Calculated properties

N-decorated O vacancy near the interface of amorphous Al2O3 on amorphous InGa3Zn2O8, z = 4.9 Å into amorphous InGa3Zn2O8, with z = 0 at interface 1; TASK (remark: one site in one model; the glass itself may hold the carrier; the same calculation in HSE06 missed its lab check); trap energy E_T − E_V for the +1/0 transition, with respect to the a-InGa3Zn2O8 valence band: 0.91 eV; trap energy E_T − E_V for the 0/-1 transition, with respect to the a-InGa3Zn2O8 valence band: 1.78 eV
hydrogen interstitial close to the amorphous HfO2/amorphous InGa3Zn2O8 interface, on the a-HfO2 side, 3.8 Å from interface 2, bonds: 1 O at charge +1, 3 Hf at charge -1; r²SCAN (remark: one site in one model; one charge is only metastable; includes a wider rearrangement of the stack; the same calculation in HSE06 missed its lab check); trap energy E_T − E_V for the +1/-1 transition, with respect to the a-InGa3Zn2O8 valence band: 2.75 eV